Calculated properties

Formula, System, Theory, Remark, Result
freely suspended single-layer graphene, "one impact of a neutral 50 eV Ar atom, perpendicular incidence, impact site 0.1 Å from the centre of the largest hollow among the top atoms, path missing one top C by 1.32 Å and another top C by 1.36 Å, slab temperature 0 K, at the time of peak projectile force", r²SCAN molecular dynamics, "one trajectory, not a mean", "force F exerted on the projectile 32.5 eV/Å; nearest-neighbour projectile–C separation dNN 1.76 Å; height of the topmost host atom minus that of the projectile -0.98 Å; E_kin,proj 25.29 eV"
monolayer of MoS2, "one impact of a neutral 5 eV O atom, incident along the normal, aimed at a point 0.1 Å from the highest Mo atom, on a line that passes 1.77 Å from S at the top and 1.80 Å from S at the top, slab at 0 K, at the moment of the greatest force on the projectile", r²SCAN molecular dynamics, "one trajectory, not a mean", force F exerted on the projectile 18.5 eV/Å; nearest-neighbour projectile–S separation dNN 1.29 Å; height of the topmost host atom minus that of the projectile -1.16 Å